DFT results

Within r2SCAN, Rh5Pt4Zn in Pmmm is found to have a reflectivity at 450 nm of 73 %, a reflectivity at 550 nm of 77 %, a reflectivity at 633 nm of 79 % and a reflectivity at 650 nm of 79 %.

H10N4NiO8S2 in P-1 was studied in HSE06, where its computed energy gap equals 5.53 eV.

AgAu3Ga4Sr2 in P-4m2 was studied in r2SCAN, where its density of states at the Fermi energy equals 0.42 per eV per atom.

CaH4Rb2 in I4/mmm was studied in r²SCAN+SOC, where its VB spin splitting equals 0.00 meV, its valence-band spin-splitting coefficient α equals 0.00 eV Å, its conduction-electron spin splitting equals 0.00 meV and its linear spin-splitting coefficient of the conduction band equals 0.00 eV Å.

Within r2SCAN, GaInS2Se2Zn in P1 is found to have a Bader volume averaged over Zn sites of 14.2 Å³, a Bader volume averaged over In sites of 19.8 Å³, a Bader volume averaged over Ga sites of 13.5 Å³, a Bader volume averaged over Se sites of 32.3 Å³ and a Bader volume averaged over S sites of 29.4 Å³.

Within r2SCAN, CaLaRu2Sn2 in P4mm is found to have a Sn 5s PDOS per atom integrated over occupied states of 1.4, a band center ε_5s − EF of occupied Sn states of -7.79 eV, a Sn 5p PDOS per atom integrated over occupied states of 2.9 and a band center ε_5p − EF of occupied Sn states of -2.69 eV.

Gd2Ge4Ti3 in Pnma was studied in r2SCAN, where its Vzz at the Gd nucleus equals 4.42 ×10²¹ V/m², its ηQ(Gd) equals 0.46, its size of the Gd NMR quadrupolar coupling CQ equals 136 MHz and its highest-frequency Gd NQR line equals 70.2 MHz.

Ga2MgO4 in Cm was studied in r2SCAN, where its energy spacing of the two uppermost valence bands equals 0.00 eV.